Computed values

amorphous La2Si2O7, reaction Si-O + NH3 → Si-NH2 + H-O of one molecule with one Si-O bond, at one 1.62 Å bond picked for a low transition state, with the attacked Si bonded to 4 O, and the leaving O to 1 Si and 2 La at angles of 85° and 125° to the bond by r2SCAN+rVV10 (remark: a learned potential made the glass; other bonds change too) → change in zero-point energy on forming the prereaction complex from the gas-phase molecule and the empty glass 0.11 eV, zero-point contribution to the energy of reaction (referenced to the isolated molecule and pristine glass) 0.10 eV
magnesium-substituted zincblende AlN with a cation-site dopant fraction of 12.5% balanced by vacancies at 4.17% of the nitrogen positions, stress-free, one quasi-random Al42Mg6N46 cell by HSE06 on r2SCAN+rVV10 geometries (remark: this method missed its lab check) → theoretical E_gap (counting any defect levels) 2.12 eV
wurtzite aluminium nitride, pair made of a Ti-for-Al substitution and an O-for-N substitution (TiAl–ON), charge 0, spin 1, about Cs symmetry, nucleus: Al with 3 N at 1.85 to 1.88 Å and 1 O at 1.86 Å, 3.18 Å from the atom with the most spin, mean of 2 alike by hybrid DFT (HSE06) (remark: the isotropic part lacks core polarization) → isotropic hyperfine parameter a for ²⁷Al 2.87 MHz, ²⁷Al anisotropic hyperfine constant b (A∥ = a + 2b) 0.47 MHz
bare monoclinic ZrO2(-111), F atom (bonded to Si, and to Zr of the surface; F-Si 1.67 Å, F-surface Zr 2.35 Å) of intact adsorbed SiF4, coverage 0.75 per nm² by PBEsol ΔSCF on r2SCAN+rVV10 geometries (remark: not checked against measurements; at best metastable, as a reacted form is lower) → F 1s core-electron binding energy shift (ΔCEBE) relative to F bound to Si in an isolated SiF4 molecule -2.79 eV
untwisted (0°) bilayer MgI2 in the AbC BcA registry, sites lettered from the bottom, anions in capitals by rev-vdW-DF2 (remark: not checked against measurements) → ω_shear (rigid layers) 12.3 cm-1, rigid-layer compressional mode frequency 25.9 cm-1
clean Cu2O(111) surface, Cl atom (in ClH2Si; bonded to Si, and to Cu of the surface) of reacted SiH2Cl2 (split into ClH2Si (on Cu and O) and Cl (on Cu)), coverage 0.81 per nm² by HSE06 ΔSCF on r2SCAN+rVV10 geometries (remark: its lab check passed, but had no case like this; another termination may be more stable; the surface is metastable, as it has a lower form; includes a rearrangement of the slab; other products may be lower) → EB(Cl 2p3/2) (adsorbate-free surface E_vac = 0, calibrated to one experimental line) 205.38 eV
originally bare (1-102) face of alpha-Al2O3 after uptake of 8.2 HBr molecules per square nanometer, 1.22 nm² cell by r2SCAN+rVV10 (remark: a rebuilt layer, which a real surface needn't reach; from a provisional projection) → average ICOHP of the intact O–Al back bonds before surface modification (lifted surface O bonded to 1 added H) -6.09 eV, mean ICOHP per surviving O–Al back bond on the modified surface (lifted surface O bonded to 1 of the added H atoms) -4.97 eV
clean Ir(111), band of the skeletal bend at N bonded to two C and two Ir (mixed with the skeletal bend at Ir bonded to 9 Ir and N; antisymmetric Ir-N stretch of N bonded to two C and two Ir; the 2nd highest in wavenumber of 3 such; one mode per cell) at the reacting site after the step Ti(NMe2)4 → Ti(NMe2)3* + NMe2*, 1.0 nm² cell by rev-vdW-DF2 (remark: not checked against measurements; the product may have lower forms) → infrared intensity I⊥ (per cell, field perpendicular to the surface plane) 0.0 km/mol
lone Ni ad-atom directly on InP(110), with no layer in between by transition-state theory on HSE06//r2SCAN+rVV10 with r2SCAN+rVV10's prefactor (remark: the same calculation in r2SCAN+rVV10 missed its lab check on barriers; the adatom is metastable, as it's lower once it enters or rearranges the surface; it lies within the top layers, so is no ordinary adatom) → Γ_hop per path in the second easiest direction at 25 °C 2e-06 s⁻¹, Γ_hop per path in the second easiest direction at 100 °C 0.0085 s⁻¹, Γ_hop per path in the second easiest direction at 250 °C 120 s⁻¹, Γ_hop per path in the second easiest direction at 400 °C 23000 s⁻¹
hydroxylated monoclinic HfO2 (001) facet with 7.6 μ-OH groups per nm², surface Hf atom (bonded to 6 O, and to F of the adsorbate; 1.1 Å below the adsorbate-free surface's top heavy atom) beside intact adsorbed HF, coverage 0.95 per nm² by PBEsol ΔSCF on r2SCAN+rVV10 geometries (remark: its lab check passed, but had no case like this; at best metastable, as a reacted form is lower; less sure for a transition metal in a compound) → Hf 4f7/2 BE shift from the substrate signal 0.22 eV
a-SiCN:H (21 at.% H, Si46N32C26H28), reaction Si-C + H2 → Si-H + H-C of one molecule with one Si-C bond, at one 1.96 Å bond picked as typical, with the attacked Si bonded to 3 N and 1 C, and the leaving C to 4 Si at angles of 111°, 122° and 127° to the bond by r2SCAN+rVV10 (remark: not checked against measurements; the glass is a bond-switching model; this glass's gap and easiest reactions may be those of defects) → relative energy ΔE of the reactant complex (free gas + empty glass = 0) 0.10 eV
H interstitial in amorphous In-Sn-Zn-O (In:Sn:Zn = 1:1:1), 150-atom sample no. 4 by r2SCAN + transition-state theory (remark: a learned potential made the glass; not checked against measurements) → H/D isotope effect on diffusivity (DH/DD) at 100 °C 1.1, H/D isotope effect on diffusivity (DH/DD) at 200 °C 1.1, H/D isotope effect on diffusivity (DH/DD) at 300 °C 1.1, H/D isotope effect on diffusivity (DH/DD) at 400 °C 1.2
bromine-doped SnO2 (P42/mnm) with [Br_O] = 5.7×10²⁰ cm⁻³ (1.04% of that sublattice), periodic array of neutral dopants, at the undoped r2SCAN lattice, site symmetry mm2, no spin-orbit coupling by DFT (r2SCAN) (remark: not checked against measurements; another form is close in energy, and other methods may prefer it) → ΔE_VBM (doped minus undoped, host cores aligned) -0.004 eV, spectral weight PKm(k) of the valence band edge state 96 %, projection of the VBM state onto Br 1.4 %, dopant-induced CB edge shift (host-core reference) -0.018 eV, unfolded spectral weight of the conduction band minimum 99 %, projection of the CBM state onto Br 0.6 %
F-covered bixbyite In2O3(111) with 3.4 F atoms per nm², ligand transfer F* + Al(CH3)3 → CH3* + AlF(CH3)2, which hands CH3 to a top In atom (originally bonded to 3 O and 3 F; already with 2 CH3 in place of as many F; already 2.7 Å from its original site), 1.78 nm² cell by r2SCAN+rVV10 (remark: not checked against measurements; the reagent may bind far more strongly at the surface's O) → adsorption energy before reaction (negative if bound) -1.94 eV
barium-doped Hf0.5Zr0.5O2 in the polar Pca2_1 phase, Ba on 3.12% of cation sites with compensating V_O on 1.56% of O sites, clamped to the polar phase's (111) plane at -3% biaxial strain, in its own lowest orientation, one quasi-random Zr16Hf15BaO63 cell by r2SCAN+rVV10 → effective CN of Ba 6.9, d_mean(Ba), bond length 2.570 angstrom, effective CN of Hf 6.6, d_mean(Hf), bond length 2.106 angstrom, effective CN of Zr 6.6, d_mean(Zr), bond length 2.123 angstrom
CF2O(ads) → CF2(ads) + O(ads) on the Rh(100) surface by rev-vdW-DF2 (remark: this method missed its lab check) → intrinsic activation energy of the surface step, from the adsorbed reactant 0.89 eV, ETS relative to the gas-phase reactant 0.14 eV